DFT results

BaSr3Sb2O (I4mm, No. 107) by DFT (PBEsol) => formation energy -1.64 eV atom⁻¹
Al4SiGe3O14 (R-3m, No. 166) by DFT (PBEsol) => harmonic average of the effective mass of holes over crystal directions 1.084 m_0, shear modulus (VRH average) 65.49 GPa, isotropic Young's modulus in the Voigt–Reuss–Hill (VRH) scheme 179.6 GPa, second-order elastic constant C11 321.4 GPa, second-order elastic constant C12 139.5 GPa